Calculated properties

As₄Se₂S₃ in C2/c, monoclinic by r2SCAN+rVV10 and r2SCAN => wavenumber of the most intense Raman band 227 cm^-1, percentage share of the strongest Raman line in the spectrum's area 20, Raman efficiency (strongest line) 19000 ×10⁻⁹ per cm per sr, spectrally integrated Raman efficiency (all bands) 94000 ×10⁻⁹ per cm per sr, ⟨ε∞⟩ 8.65
Zr3Pd4Bi4 in I-42m by DFT (r2SCAN) => wavenumber of the most intense Raman band 184 cm^-1, percentage share of the strongest Raman line in the spectrum's area 18, Raman efficiency (strongest line) 2800 ×10⁻⁹ per cm per sr, spectrally integrated Raman efficiency (all bands) 15000 ×10⁻⁹ per cm per sr, ⟨ε∞⟩ 20.70
Mg2Sn3O8 in P63mc by DFT (r2SCAN) => wavenumber of the most intense Raman band 641 cm^-1, percentage share of the strongest Raman line in the spectrum's area 46, Raman efficiency (strongest line) 90 ×10⁻⁹ per cm per sr, spectrally integrated Raman efficiency (all bands) 200 ×10⁻⁹ per cm per sr, ⟨ε∞⟩ 3.51
ordered Cd₀.₂₅Zn₀.₇₅Se in Amm2, orthorhombic by r2SCAN+rVV10 and r2SCAN => wavenumber of the most intense Raman band 163 cm^-1, percentage share of the strongest Raman line in the spectrum's area 37, Raman efficiency (strongest line) 60 ×10⁻⁹ per cm per sr, spectrally integrated Raman efficiency (all bands) 160 ×10⁻⁹ per cm per sr, ⟨ε∞⟩ 6.47